Simulation summary

[transition-state theory on r2SCAN+rVV10 (no better than guessing on published processes)] bare Mo(110) vs. a-SiO₂ (4.1 OH/nm²), initial uptake of MoOCl4 after the inhibitor bis(dimethylamino)dimethylsilane (100 Pa; a full layer wherever it stays), precursor gas at 10 Pa (remark: this method missed its lab check on sticking probabilities; first steps on ideal surfaces, not a film's selectivity; one patch of a glass that a learned potential made; the slab has a lower form; this approach missed its lab check on selectivity; uptake on Mo(110) is rough): log10 of the uptake rate on Mo(110) over that on SiO2 (250 °C) = 7.6